DFT results

C10H9BrClNO2 (P21) by r²SCAN+rVV10 shifted to the HSE06 gap -> index of refraction for b-polarized light (589 nm) 1.72, refractive index for 589 nm light polarised at an angle of 39° to the a-axis 1.79, principal index of refraction at λ = 589 nm with vibration direction 33° from c 1.92
BaAlNpO6 (P312) by DFT-r2SCAN -> Ba 5p orbital occupancy per atom 5.9, barycentre of the filled part of the Ba 5p band referenced to the valence band edge Ev -10.19 eV, Al 3p orbital occupancy per atom 0.6, barycentre of the filled part of the Al 3p band referenced to the valence band edge Ev -3.64 eV, Np 6d orbital occupancy per atom 1.7, barycentre of the filled part of the Np 6d band referenced to the valence band edge Ev -3.47 eV
Na2Li2PaS4 (C2/m) by DFT-r2SCAN -> dNN(Li–S) 2.42 Å, dNN(Pa–S) 2.75 Å, dNN(Na–S) 2.86 Å
Cu3Rh3Se8 (R-3m) by DFT-r2SCAN -> dNN(Cu–Se) 2.38 Å, dNN(Rh–Se) 2.48 Å
Sc6Ir5Au (Cmmm) by DFT-r2SCAN -> dNN(Sc–Ir) 2.78 Å, dNN(Sc–Au) 2.83 Å
Mn3Cr2V(PO4)6 (P1) by r²SCAN+U shifted to the HSE06 gap -> principal index of refraction at λ = 589 nm with vibration direction 42° from c 1.93, refractive index n at 21° from [010] (λ = 589 nm) 2.00, refractive index for 589 nm light polarised at an angle of 44° to the a-axis 2.07
C2H6O2N4 (P21/c) by r²SCAN+rVV10 -> electron effective mass m* 2.30 mₑ
Hf2CuC (Cmcm) by DFT-r2SCAN -> calculated Eg 0.00 eV
potassium pentafluorotellurate(IV) (Pbcm) by DFT-r2SCAN -> main component Vzz of the EFG tensor at K -0.44 ×10²¹ V/m², electric field gradient asymmetry η at the potassium nucleus 0.22, magnitude of the K quadrupole coupling constant 0.637 MHz, highest NQR transition frequency for K 0.321 MHz, main component Vzz of the EFG tensor at Te -41.2 ×10²¹ V/m², electric field gradient asymmetry η at the tellurium nucleus 0.06
Ca3Cu3Ga8 (C2/m) by DFT-r2SCAN -> mean net atomic charge of Ca from Bader analysis 1.34 e, mean net atomic charge of Cu from Bader analysis -0.50 e, mean net atomic charge of Ga from Bader analysis -0.32 e
Gd6SeO12 (R-3) by DFT-r2SCAN -> average spin moment ms per Gd site including the moments it induces 7 Bohr magnetons
ZrTaCr (Imma) by DFT-r2SCAN -> CIE L* 82, a* 0.00, CIELAB yellow-blue coordinate b* 6, chroma in the CIE L*a*b* colour space 6
CaPdAlGe2 (I-4m2) by DFT-r2SCAN -> resistivity–mean free path product along the worst axis 27.7 ×10⁻¹⁶ Ω m²
Na2LiMnAs2 (Ibam) by r²SCAN+SOC -> magneto-crystalline anisotropy energy density K_MCA 0.43 MJ/m³, magnetocrystalline anisotropy (MCA) 0.33 meV per magnetic atom, anisotropy field 2.9 T, magnetic hardness parameter κ 1.95, theoretical maximum energy product 28 kJ/m³, magnetic polarization J (spin only) 0.38 T
Cs6ZnBr8 (R-3) by DFT-HSE06 -> calculated Eg 4.78 eV
Sr2RhGa6 (P-3m1) by DFT-r2SCAN -> Im ε_inter at ħω = 3 eV 12, Im ε_inter at ħω = 5 eV 6.3